| Formula | System | Theory | Remark | Initial-state O 1s binding-energy shift (relative to its element's mean in the defect-free film) [eV] | Initial-state O 1s binding-energy shift (relative to the same atom without the defect) [eV] |
|---|---|---|---|---|---|
| InGaZnO₄ with an amorphous structure | O atom (bonded to 3 In and 1 Ga; to 2 In and 1 Ga without the defect; 3.05 Å from the defect) at an O vacancy holding one H (charge -1; as H on metal; the missing O was bonded to 3 In; nearest metals In at 1.9 Å, In at 2.0 Å, In at 2.2 Å, Zn at 3.0 Å and In at 3.1 Å) | r²SCAN | not checked against measurements; a learned potential made the glass; it may ionize in a larger cell; metals trap two of the electrons, and in HSE06 such forms are almost never as stable as charge +1; without the cell's charged background, about 0.2 eV higher per unit of positive charge; with the core hole its sign may differ | 0.20 | 0.00 |